Simulation summary

hydroxylated wurtzite ZnO(0001) with a bridging OH density of 5.6 × 10¹⁴ cm⁻², surface Zn atom (bonded to 4 O; 1.3 Å below the adsorbate-free surface's top heavy atom) beside the adsorbed product of the step O-H* + Sn(OMe)4 → O-Sn(OMe)3* + MeOH, surface coverage 0.92 nm⁻²
functional: PBEsol ΔSCF on r²SCAN+rVV10 geometries
remark: its lab check passed, but had no case like this; the slab has an unscreened polarization field; the slab's own field lowers the top's lines by roughly 0.2 eV against the substrate's; its calibration, in a metal, may not carry over; the product may have lower forms
core-level Zn 2p3/2 binding energy (from the vacuum level of the adsorbate-free surface, calibrated to one measured line): 1024.66 eV